Simulation summary

Q: What does OFR2 give for Cl substituting for S (site 2 of 3) in Zn₆S₃Se₂Te (space group Cm, No. 8) (1 out of 9)?
A: The theoretical widest band gap in the vicinity of the Fermi level is 1.061 eV and the theoretical E_gap (HOMO-LUMO) is 0.000 eV.

Task: estimate the DFT (PBEsol) result for the (112̄0) facet of Cd₄SnS₃Te₂ (space group R3m, No. 160) (slab thickness = 8.3 Å).
Answer: E_vac − E_VBM 5.31 eV